First-principles data

When a Ga atom (with a share of the trapped electrons; neighbours O at 1.86, 1.93 and 1.97 Å; nearest metal In at 2.60 Å; 2.41 Å from the defect) at an O vacancy holding one H (charge -1; as H on metal; the missing O was bonded to 1 In, 1 Ga and 2 Zn; nearest metals Ga at 1.9 Å, Zn at 2.1 Å, In at 2.3 Å, Ga at 2.4 Å and Zn at 2.5 Å) in a-InGaZnO4 model prepared by cooling at 270 K/ps is calculated with HSE06 ΔSCF on r2SCAN geometries (remark: not checked against measurements; a learned potential made the glass; metals trap two of the electrons, and in HSE06 such forms are almost never as stable as charge +1; without the cell's charged background, about 0.2 eV higher per unit of positive charge), the core-level Ga 2p binding-energy shift (relative to its element's mean in the defect-free film) is -0.82 eV.